First-principles data

At the PBEsol level, orthorhombic TiVB2 [Amm2] shows a 300 K nanowire resistivity for a square cross section 8 nm on a side of 13.5 micro-ohm cm.